Computed values

## Ni₃Ca₂O₈ (C2/m)
r2SCAN+U results
surface V_O formation energy: 0.57 eV

## V₂GaO₅ (P1̄)
r2SCAN+U results
surface V_O formation energy: 2.85 eV

## ferberite (FeWO4) (P2/c), element: O, u: W 2
r2SCAN+U with 2 eV on W results
surface V_O formation energy: 5.02 eV

## CoBaTeO₆ (P312)
r2SCAN+U results
surface V_O formation energy: 0.08 eV